F adatom (on Se face) on free-standing Janus 2H-MoSSe monolayer by dielectric-dependent range-separated hybrid r2SCAN -> stable charge state at midgap Fermi level -1 e, highest stable charge state 1 e, lower end of the range of stable charges -1 e
SiH2 adsorbed on Mo(111) by RPBE//rev-vdW-DF2 (remark: the same calculation in rev-vdW-DF2 missed its lab check) -> energy of formation from SiH4(g) and H2(g) -1.82 eV
Si2N2O (#36), Va_Si, charge -3, spin 1/2, about C1 symmetry, nucleus: N with 2 Si at 1.63 Å, 3.0 Å from the atom with the most spin by r2SCAN on HSE06 geometries -> ¹⁴N nuclear quadrupole coupling constant -0.97 MHz, N↑ − N↓ in the atom's Voronoi cell 0.041 electrons
Au by LAK (remark: not checked against measurements) -> ρ₀λ product (constant mean free path approximation) 8.51 ×10⁻¹⁶ Ω m²
wurtzite-phase ZnO, (0001) film under -2% biaxial strain, lowest of the unconstrained polarization-reversal paths found, 48 f.u. reversed by DFT (PBEsol) (remark: not checked against measurements) -> ferroelectric switching energy barrier 70.3 meV per formula unit
gaseous Fe(C2Me2)(CO)3, name: (2-butyne)tricarbonyliron by ωB97X-D3(BJ) -> distance from the Fe centre to the nearest ligand C atom 1.769 angstrom, longest center-to-ligand Fe–C distance 1.854 angstrom, smallest ∠(C–Fe–C) 94 °, largest C–Fe–C bond angle 108 °, smallest C-Fe-C2Me2 angle 117 degrees, largest C-Fe-C2Me2 angle 119 degrees
clean RuAl(110) surface, Br atom (bonded to 2 Ru of the surface; one of 2 alike) of reacted Br2 (split into 2 × Br (on Ru)), adsorption density 1.00 nm⁻² by r2SCAN ΔSCF on r2SCAN+rVV10 geometries (remark: not checked against measurements; other products may be lower) -> Br 3d5/2 core-level shift vs. Br-bonded Br in gaseous Br2 (adsorbate-free surface work function added to the binding energy) -3.73 eV, bromine 3d5/2 binding energy shift excluding final-state relaxation (measured from Br bonded to one neighbouring Br in Br2 vapour, aligned to the vacuum level by adding the adsorbate-free work function) -0.37 eV, final-state part of ΔBE(Br 3d5/2) vs. Br bonded to Br in Br2(g) (work function Φ of the adsorbate-free surface added) -3.36 eV
wurtzite AlN with Ca on 16.7% of the cation sites and Hf on 16.7% of the cation sites, stress-free, one quasi-random Al32Ca8Hf8N48 cell, lowest unconstrained path found for polarization reversal in 48 formula units by r2SCAN+rVV10 (remark: not checked against measurements) -> ferroelectric switching energy barrier 39.5 meV per formula unit
a-InGaZnO4 (cooling rate 270 K/ps), H atom (neighbours Ga at 1.57 Å (which has 3 O); nearest O at 2.73 and 2.77 Å) at an O vacancy holding one H (charge +1; as H on metal; the missing O was bonded to 1 In, 1 Ga and 2 Zn; nearest metals Ga at 1.9 Å, Zn at 2.4 Å, Zn at 2.5 Å, In at 2.8 Å and Ga at 3.3 Å) by LAK on r2SCAN geometries (remark: such values missed their lab check, which had only other elements; a learned potential made the glass) -> NQCC C_Q for ²H 0.082 MHz, EFG asymmetry parameter η 0.01
the Σ3 (55-7)/(-1-13)[1-10] asymmetric tilt grain boundary in fcc Cu by r2SCAN + Landauer transport (remark: this method missed its lab check) -> RA 0.117 fΩ m², average probability that an electron coming from the (55-7) grain is reflected 10.9 %, average probability that an electron coming from the (-1-13) grain is reflected 12.4 %, G/A (Landauer) 0.9946 ×10¹⁵ S/m²
dissociation of C6H5N3 into H⁺ and C6H4N3⁻ in aqueous solution, ligand, in any protonation state: benzotriazole by r2SCAN-D4/SMD//B3LYP-D4 with 12 explicit outer waters (remark: the method's mean absolute error on like measurements is 2.0 log units) -> acid dissociation constant (pKa) at 25 °C 6.3
gas-phase reaction Pb(OMe)2 → PbH(OMe) + HCHO by transition-state theory on ωB97M(2)//ωB97M-V (remark: not checked against measurements; the saddle lies below the separated products) -> log10 of the high-pressure-limit unimolecular rate constant k∞ in s⁻¹ at 200 °C -1.8, log10 of the high-pressure-limit unimolecular rate constant k∞ in s⁻¹ at 300 °C 0.9, log10 of the high-pressure-limit unimolecular rate constant k∞ in s⁻¹ at 400 °C 2.7
isolated Ne⁰–Te⁰ atom pair, lowest-energy state found, ratio of the interatomic potential to the unscreened nuclear repulsion by scalar-relativistic r2SCAN (remark: not checked against measurements) -> screening function Φ(R = 0.2 Å) 0.251, screening function Φ(R = 0.25 Å) 0.193, screening function Φ(R = 0.3 Å) 0.153, screening function Φ(R = 0.35 Å) 0.125, screening function Φ(R = 0.4 Å) 0.102, screening function Φ(R = 0.45 Å) 0.0829
an extra Na atom in amorphous Y2O3, charge +1, mean over cells by r2SCAN meta-GGA (remark: not checked against measurements; a learned potential made the glass) -> activation barrier for moving 10 Å from the ground-state site 2.59 eV
α-cristobalite SiO2(101) with 4.9 single silanols per nm², etch step (*O)2ZrF2 + HF(g) + H2O(g) → (*O)ZrF3···*OH + H2O(g) (HF adding across the Zr-O back bond, with H2O as the proton's relay; once the site has reacted with 1 HF; Zr in place of the reacting Si atom; the site also has a dative bond to *OH), 1.63 nm² cell by rev-vdW-DF2//r2SCAN+rVV10 (remark: r2SCAN+rVV10 missed its lab check on barriers) -> relative TS energy (separated reactants = 0) -1.47 eV
YGaI (yttrium gallium iodide) (#164), r2SCAN-optimized geometry by DFT (PBEsol) (remark: without dispersion, so weakly bound layers or chains may lie too far apart) -> Sharvin conductance per unit area through the (0001) plane 0.0416 ×10¹⁵ S/m², Sharvin conductance per unit area through the (10-10) plane 0.109 ×10¹⁵ S/m², Sharvin conductance per unit area through the (11-20) plane 0.110 ×10¹⁵ S/m², Sharvin conductance per unit area through the (10-11) plane 0.107 ×10¹⁵ S/m²
polar orthorhombic (Pca21) ZrO2 with Si on 6.25% of the cation sites, stress-free, one quasi-random Zr30Si2O64 cell, uniform polarization reversal with the polar and spacer layers swapping roles by r2SCAN+rVV10 (remark: not checked against measurements) -> reaction energy of polarization switching, E_final − E_initial, without dopant rearrangement 0.0 meV per formula unit, c-axis spontaneous polarization, half the polarization change on switching 39.8 μC/cm²
HfSiO4/Si(001), Si dangling bond (backed by three Si) (charge -1; 0.3 Å into the Si from the interface; nearest its centre are Si at 0.0 Å, Si at 2.4 Å and Si at 2.4 Å) in a stack by PBEsol on HSE06 geometries (remark: atoms' shifts narrowly missed their lab check; one small model of the interface) -> initial-state shift in the 1s binding energy of one oxygen atom caused by the defect centered 3.9 Å away -0.15 eV, defect-induced initial-state Si 2p binding-energy shift averaged over 3 atoms 4.0 Å from the defect center -0.29 eV, defect-induced initial-state Si 2p binding-energy shift averaged over 2 atoms 4.1 Å from the defect center -0.28 eV, initial-state shift in the 1s binding energy of one oxygen atom caused by the defect centered 4.2 Å away -0.27 eV, initial-state shift in the 1s binding energy of one oxygen atom caused by the defect centered 4.3 Å away -0.15 eV
adsorbed CH2CHCH2 on Si-terminated PtSi(011), with lattice axes ordered b < a < c, simulation cell of 1.58 nm² in the surface plane by optB88-vdW//rev-vdW-DF2 (remark: not checked against measurements) -> average formation energy per adsorbate at a coverage of 6.3 nm⁻², relative to gas-phase CH4 and H2 2.44 eV
wurtzite GaN with Hf on 18.8% of the cation sites and compensating vacancies on 6.25% of the cation sites, stress-free, one quasi-random Ga36Hf9N48 cell, lowest unconstrained path found for polarization reversal in 48 formula units by DFT-LDA (remark: not checked against measurements) -> ferroelectric switching energy barrier 70.4 meV per formula unit
gaseous CHF2Br, name: bromodifluoromethane by ωB97X-D3(BJ) -> C Hirshfeld charge 0.13 e, H Hirshfeld charge 0.07 e, per-atom F Hirshfeld charge -0.08 e, Br Hirshfeld charge -0.03 e
a-In–Ga–Zn–O with cation ratio In:Ga:Zn = 4:1:1, 12 Zn atoms, defect-free quenched configuration #4 by r2SCAN meta-GGA (remark: not checked against measurements; a learned potential made the glass) -> standard deviation of the initial-state Zn 1s core-level shift across atoms 0.26 eV, minimum minus mean Zn 1s binding energy in the initial-state approximation -0.39 eV, highest initial-state Zn 1s core-level shift (CLS) with respect to the atoms' mean binding energy 0.51 eV
a-In–Ga–Zn–O with cation ratio In:Ga:Zn = 1:4:1, Zn atom (bonded to 4 O; 2.61 Å from the defect) at an O vacancy holding two H (charge +2; as one H on metal and a hydroxyl; the missing O was bonded to 3 Ga; nearest metals Ga at 1.8 Å, Ga at 2.4 Å, Ga at 2.8 Å, Ga at 2.9 Å and Ga at 3.1 Å) by r2SCAN meta-GGA (remark: not checked against measurements; a learned potential made the glass; without the cell's charged background, about 0.2 eV higher per unit of positive charge; with the core hole its sign may differ) -> initial-state chemical shift of the Zn 1s binding energy from its mean in the defect-free film 0.22 eV, initial-state ΔBE(Zn 1s) vs. the same atom without the defect 0.01 eV
clean (100) surface of germanium with p(2×2) ordering of buckled dimers, C atom (in C2H6Ga; bonded to 3 H and Ga; one of 2 alike) of reacted GaMe3 (split into C2H6Ga (on Ge) and CH3 (on Ge)), adsorption density 0.78 nm⁻² by PBEsol ΔSCF on r2SCAN+rVV10 geometries (remark: not checked against measurements; other products may be lower) -> C 1s binding energy shift with respect to C bound to 3 H and one Ga in gaseous trimethylgallium -1.00 eV
a-In-Zn-O (cation ratio In:Zn = 1:1), In atom (bonded to 5 O; 3.09 Å from the defect) at an O vacancy holding one H (charge +1; as H on metal; the missing O was bonded to 1 In and 3 Zn; nearest metals Zn at 1.9 Å, Zn at 2.0 Å, Zn at 2.1 Å, Zn at 2.7 Å and In at 3.0 Å) by HSE06 on r2SCAN geometries (remark: such values missed their lab check, which had only other elements; a learned potential made the glass; includes a lasting rearrangement of the glass; the sign means little, as η is near 1) -> QCC C_Q for In-115 216 MHz
reaction Ru(C2H5)Cp(CO)2* + H* → Ru(C2H5)(CO)2* + CpH* on Ru(0001) precovered with 10.1 H per nm², simulation cell of 1.59 nm² in the surface plane by r2SCAN+rVV10//rev-vdW-DF2 (remark: the same calculation in rev-vdW-DF2 missed its lab check on clean surfaces' barriers; the layer rearranges into a higher form than its reference, and a lower one may exist; the search may have missed a lower arrangement of the layer; a lower path, on which other bonds change too, may exist; only an estimate, as no saddle converged; the clean surface's cell may differ in width; the clean surface's value is doubtful) -> transition-state destabilisation relative to the clean surface, both energies referenced to the gas (positive = less stable) 1.78 eV
gas-phase dissociative electron attachment e⁻ + SiHEt2 → SiHEt⁻ + C2H5 by CCSD(T)//ωB97X-D3(BJ) (remark: not checked against measurements) -> thermochemical threshold at 0 K 1.75 eV
the reaction 6 Mo(s) + Si2H6(g) → 2 Mo3Si(s) + 3 H2(g) by optB88-vdW//rev-vdW-DF2 (remark: not checked against measurements) -> electronic reaction energy ΔE_r -2.51 eV, ΔG_rxn (200 °C, each gas at 1 bar) -3.47 eV, ΔG_rxn (300 °C, each gas at 1 bar) -3.64 eV, ΔG_rxn (400 °C, each gas at 1 bar) -3.82 eV
corundum (Al2O3), Va_O, charge -2, atom: Al with 3 O at 1.97 to 2.16 Å and 2 Al at 2.48 Å, 1.1 Å from the defect by HSE06 ΔSCF on r2SCAN geometries (remark: such values missed their lab check, which had only other elements) -> E_B(Al 2p) − E_B(Al 2p, perfect crystal) -3.02 eV
wurtzite-type GaN with lutetium substituted on 4.17% of the cation sites, zero stress, one Ga46Lu2N48 special quasirandom structure (SQS), single-domain by DFT (PBEsol) (remark: not checked against measurements) -> C11 327 GPa, C12 127 GPa, C13 99 GPa, C33 353 GPa, C44 86 GPa
clean (111) surface of aluminum, Cl atom (bonded to Al of the surface) of the adsorbed product of the step MoO2Cl2 → MoO2Cl* + Cl*, adsorption density 0.91 nm⁻² by r2SCAN ΔSCF on r2SCAN+rVV10 geometries (remark: not checked against measurements; not fully relaxed in its magnetic state; the product may have lower forms) -> Cl 2p3/2 BE shift (after adding the work function of the surface without adsorbates, reference: Cl attached to Mo in MoO2Cl2 vapor) -4.30 eV, initial-state contribution to the chlorine 2p3/2 chemical shift from chlorine bonded to molybdenum in MoO2Cl2 vapour, corrected by adding the adsorbate-free substrate's work function -1.99 eV, final-state relaxation contribution to the Cl 2p3/2 chemical shift from chlorine bonded to molybdenum in the free MoO2Cl2 molecule, vacuum-referenced by adding the adsorbate-free surface's work function -2.31 eV
amorphous Ga2O3, O atom (bonded to 3 Ga; 3.10 Å from the defect) at an O vacancy (charge +2; the missing O was bonded to 4 Ga; nearest metals Ga at 1.9 Å, Ga at 2.1 Å, Ga at 2.4 Å, Ga at 2.6 Å and Ga at 3.1 Å) by HSE06 on r2SCAN geometries (remark: such values missed their lab check; a learned potential made the glass) -> oxygen-17 quadrupolar coupling C_Q 5.36 MHz